Calculated properties

The solute Ag on the (111) surface of nickel (Ni) (space group Fm-3m) (unreconstructed vicinal (332), close-packed B-type steps (triangular microfacet), terrace width 11.3 Å, one Ag per 7.3 Å of step length, Ag adatom at an hcp terrace site) was studied in PBEsol (remark: not checked against measurements; on a coarse k-mesh), where its relative energy ΔE with respect to the preferred terrace adatom site equals 0.01 eV.